DFT results

crystal & symmetry & system & method & D(E) averaged from about 0.4 eV below to about 0.4 eV above EF [states/eV per atom] \\
\hline
trigonal Pt4S3Se4Te & P3m1 & - & DFT (LDA) & 0.531 \\
orthorhombic NbTaTi2Si2Ge2 & Pmm2 & (2+2) SL & DFT-PBE & 0.553 \\
monoclinic ZrHf3C2N2 & Pm & - & DFT-PBE & 0.234 \\
tetragonal ReW3 & P4_2/mmc & - & DFT-PBE & 0.700 \\